Simulation summary

| formula | symmetry | theory | calculated band gap with spin-orbit coupling [eV] |
|---|---|---|---|
| TaSe | R3̄m | HSE06 | 0.00 |
| Hf4SnS8 | R-3m | HSE06 | 0.00 |